compound  symmetry  system  method  r2SCAN molecular adsorption energy of H2 [eV]
B2 YRh(110) surface  Pm-3m  -  r²SCAN  -0.10
YRhGe  Pnma  (101) surface  r²SCAN  -0.18
pyrochlore In2Ir2O7(111) surface  -  -  r²SCAN  -0.88
Aurivillius-phase SrBi2Ta2O9(100) surface  Cmc21  -  r²SCAN  -0.08
Rb2Zn5As4  Cmcm  (100) surface  r²SCAN  -0.06
Ti2NbGe2(211) surface  P4/mbm  -  r²SCAN  -0.46
Cr3S4-type FeTi2S4(100) surface  -  -  r²SCAN  -0.44
ordered Zr0.2Ti0.8C(001) surface  I4/m  -  r²SCAN  -0.14
monazite-type LaAsO4(010) surface  -  -  r²SCAN  -0.10
Ti3SnO8(20-1) surface  P2/m  -  r²SCAN  -0.22
HfTi2N3  P-3m1  (01-12) surface  r²SCAN  -0.12
ScSbTe3  R3m  (11-20) surface  r²SCAN  -0.22
Ba2NbVO6(110) surface  I4/mmm  -  r²SCAN  -0.25
YCo2Ge2(001) surface  I4/mmm  -  r²SCAN  -0.14
LaY2Pt9(0001) surface  R-3m  -  r²SCAN  -0.28
CaNb3O6(101) surface  Immm  -  r²SCAN  -0.08
Ni5O6(131) surface  C2/m  -  r²SCAN  -0.19
Sc6O5(10-1) surface  C2/m  -  r²SCAN  -0.17
Ba3Cr2O8(0001) surface  R-3m  -  r²SCAN  -0.09
LuMg2Cr3S8  R-3m  (01-12) surface  r²SCAN  -0.24
CdIn5O8  F-43m  (111) surface  r²SCAN  -0.12
Zr2CoAs  P21/m  (10-1) surface  r²SCAN  -0.27